According to HLE16, Sc2Ge2S7 (C2/m) has a theoretical bandgap of 0.76 eV.
According to GAM, TaZrSrBaO6 (I-4m2) has a theoretical bandgap of 0.00 eV.
At the v2-sregTM level, Ti3STe5 (P3m1) (with the lattice vectors of Hf3STe5) shows a theoretical bandgap of 0.00 eV.
According to HSE06, Fr2ZrH6 (P-3m1) has a theoretical bandgap of 2.79 eV.
At the MN12-SX level, InTlNi4Hf4Sb2 (I-4) shows a theoretical bandgap of 0.54 eV.
According to HSE06, cadmium hafnate (R-3) has a theoretical bandgap of 4.59 eV.
According to HLE17, ordered SnS0.25Se0.25Te0.5 (P4/mmm) (with the lattice vectors of Ge4SSeTe2) has a theoretical bandgap of 0.00 eV.
According to MS1, Zr3S (P6_322) has a theoretical bandgap of 0.00 eV.